DFT results

L12 Cu3Pt | BEEF-vdW | volume per atom 13.3 Å3/atom
AsSeBr (space group P3m1), cell parameters taken from AsSeCl | HSE06+D3(BJ) | calculated smallest valence-to-conduction band gap at the same k-point 1.395 eV